## Ca3BeN2O (P4/mmm)
PBEsol results
elastic stiffness coefficient c13: 48.78 GPa
elastic stiffness coefficient c33: 225.3 GPa
elastic stiffness coefficient c44: 27.33 GPa
polycrystalline Poisson's ratio ν (Hill average): 0.283
isotropic aggregate V_P: 7.496 km s⁻¹
transverse sound velocity v_t of the polycrystalline aggregate: 4.123 km s⁻¹